Formula, Symmetry, System, Method, Remark, Result
a-Si3N4 slab terminated by NH2 (4.3 nm⁻²) and NH (4.3 nm⁻²), -, "reaction N-H* + HfCl4 → N-HfCl3* + HCl at a full inhibitor layer of dichlorodimethylsilane (bound by SiMe2Cl2 + H* → SiC2H6Cl* + HCl; 2.6 per nm²), 1.16 nm² supercell", r2SCAN+rVV10, not checked against measurements; its edge-sharing tetrahedra may be unusually reactive; one patch of a glass that a learned potential made; the slab has a lower form, "transition-state energy (relative to the separated reactants) 0.69 eV; activation barrier (from the adsorbed state) 1.37 eV; shift of the transition-state energy by the inhibitor (inhibited less uninhibited surface, each at its best site) 1.98 eV; reaction energy (from the separated reactants to the adsorbed products) -0.11 eV; reaction energy (from the separated reactants to the separated products) 0.23 eV"
zinc-blende GeSi, F-43m, N on Ge's site, HSE06 hybrid DFT, a charge may not be stable; this method missed its lab check, highest stable charge 1 e
bare α-Al2O3(0001), -, "Al atom (in C2H5Al; bonded to C, and to 3 O of the surface) of reacted AlEt3 (split into C2H5Al (on O) and 2 × C2H5 (on Al)), coverage 0.73 per nm²", HSE06 ΔSCF on r2SCAN+rVV10 geometries, "its lab check passed, but had no case like this; its calibration, in a metal, may not carry over; other products may be lower", "core-level Al 2p3/2 binding energy (from the vacuum level of the adsorbate-free surface, calibrated to one measured line) 78.68 eV"
gas-phase reaction GaMe2I → GaMe2 + I, -, -, PBE0-D3(BJ), -, Ga-I distance to the leaving ligand in the reactant 2.520 Å; total Wiberg-Mayer bond order to the leaving ligand 1.07; relaxed force constant of the bond that breaks 142 N/m; Bader charge on the leaving ligand in the reactant -0.52 e; electronic dissociation energy to unrelaxed fragments 371 kJ/mol
monoclinic P21/c HfO2 co-doped with Y (12.5%) and Ta (12.5%) on the cation sublattice, -, "σ = 0, single SQS configuration, Hf24Y4Ta4O64", DFT-LDA, not checked against measurements, mean optical permittivity 5.05
reaction Rh(CH2CHCHCH2)(Cp)* + O* → Rh(CH2CHCCH2)(Cp)* + OH* on Rh(111), -, -, harmonic transition-state theory on RPBE//rev-vdW-DF2, -, "log10 of the forward rate constant in s⁻¹ (200 °C, per site at unit coverages) -4.8; log10 of the forward rate constant in s⁻¹ (300 °C, per site at unit coverages) -1.8; log10 of the forward rate constant in s⁻¹ (400 °C, per site at unit coverages) 0.3; log10 of the backward rate constant in s⁻¹ (300 °C, per site at unit coverages) -5.1"
heavily yttrium-doped β-Ga2O3 (C2/m) with dopants occupying 4.17% of the gallium sites (1.6×10²¹ atoms/cm³), -, "periodic array of neutral dopants, site beside 6 O, at the undoped r2SCAN lattice, site symmetry m", r2SCAN meta-GGA, not checked against measurements, mean nearest-neighbor distance of Y 2.208 Å; shortest nearest-neighbor distance of Y 2.124 Å; longest nearest-neighbor distance of Y 2.298 Å; displacement of Y from the lattice site 0.20 Å; mean nearest-neighbor distance of the replaced atom in the undoped host 1.998 Å; mean linear lattice strain if the cell were freed 0.662 %
wurtzite GaN with Mg on 16.7% of the cation sites and Ti on 16.7% of the cation sites, -, "(0001) film at -2% biaxial strain, one quasi-random Ga32Mg8Ti8N48 cell, single domain", r2SCAN+rVV10, not checked against measurements, "piezoelectric constant e33 0.74 C/m²; piezoelectric constant e31 -0.59 C/m²; piezoelectric constant e15 -0.35 C/m²; piezoelectric constant e31,f of a clamped film -0.84 C/m²"
SiC, "P63mc, No. 186", "single Shockley fault with Zhdanov notation (3,1) on (0001), 4H, Zhdanov sequence towards the Si face, periodic images of the fault 50 Å apart", r2SCAN meta-GGA, not checked against measurements; a shift away from the gap comes only from the repetition, theoretical band gap narrowing 0.210 eV; valence band edge relative to the perfect crystal's -0.003 eV; conduction band edge relative to the perfect crystal's -0.213 eV
"Ru(0001), with a quarter layer of O in hcp hollows (2×2)", -, "P atom (bonded to 3 H, and to Ru of the surface) of intact adsorbed PH3, coverage 0.99 per nm²", PBEsol ΔSCF on r2SCAN+rVV10 geometries, "not checked against measurements; at best metastable, as a reacted form is lower", "core-level P 2p3/2 binding-energy shift (relative to P bonded to 3 H in gaseous PH3, after adding the adsorbate-free surface's work function) -1.30 eV"
a single Rh adatom on Ir(110), -, -, transition-state theory on PBEsol, the same calculation in r2SCAN+rVV10 missed its lab check on barriers, rate per path of hopping in the second easiest direction (25 °C) 9.4e-16 s⁻¹; rate per path of hopping in the second easiest direction (100 °C) 2.7e-10 s⁻¹; rate per path of hopping in the second easiest direction (250 °C) 0.00044 s⁻¹; rate per path of hopping in the second easiest direction (400 °C) 1.2 s⁻¹
a 3-atom Ru cluster on bare ZrN(100), -, lowest flat-lying form, r2SCAN+rVV10, -, shortest Ru-Ru distance within the cluster 2.73 Å; shortest distance to a surface N atom 1.94 Å; net Bader charge on the cluster -1.72 e; net Hirshfeld spin moment on the cluster 0.0 μB; adhesion energy against the free cluster frozen in this shape (positive if bound) 11.71 eV
InGaZnO4 (R3m) with Ge on 6.25% of the Zn sites (7.7×10²⁰ cm⁻³), -, "crystal with Ga and Zn in separate layers, periodic array of neutral dopants, at the undoped r2SCAN lattice, no spin-orbit coupling", TASK on r2SCAN geometries, not checked against measurements, "dopant scattering potential for electrons (rms matrix element times cell volume, between states 0.60 Å⁻¹ apart and 1.09 eV from the band edge) 82 eV Å³"
CuO adsorbate on Cu(111), -, -, r2SCAN+rVV10//rev-vdW-DF2, the same calculation in rev-vdW-DF2 missed its lab check on binding energies, harmonic free energy of adsorption at 10 Pa (200 °C) -3.29 eV; harmonic free energy of adsorption at 10 Pa (300 °C) -3.04 eV; harmonic free energy of adsorption at 10 Pa (400 °C) -2.79 eV
elementary step SiF2CH3* + * → CH3* + SiF2* on Si-terminated TaSi2(10-12), -, -, optB88-vdW//rev-vdW-DF2, the same calculation in rev-vdW-DF2 missed its lab check, activation barrier from the adsorbed reactant 0.78 eV
Mo(110) with a terrace Br density of 3.6 per nm², -, "etch step *MoBr2 + *Br → MoBr3(g) (the Mo is an adatom, and takes Br from the terrace), 1.12 nm² surface cell", r2SCAN+rVV10, other bonds change too, "Mo-Br distance at the transition state (a bond that the reaction forms) 3.07 Å; Mo-Br distance at the transition state (a bond that the reaction breaks, shorter of two) 2.81 Å; Mo-Br distance at the transition state (a bond that the reaction breaks, longer of two) 3.87 Å; lower bound on the transition state's imaginary frequency 53 cm-1"